Simulation summary

At the r²SCAN level, Ba5Sn4 [C2/m, no. 12] shows a solar absorptance of an opaque sample of 57 %, a visible light transmission (VLT) through a 10 nm film of 32 %, a hyperbolic window width of 0.00 eV and a mean interband ε″ (800–2500 nm) of 11.
According to r²SCAN, Sc4BiSbSe2 [P2/m] has an unscreened intraband plasma energy of 3.68 eV, a minimum principal-axis bare plasma energy ħω_p,min of 3.27 eV, a lowest bulk plasmon energy of 16.39 eV, a solar absorptance of an opaque sample of 57 %, a visible light transmission (VLT) through a 10 nm film of 39 % and a hyperbolic window width of 0.00 eV.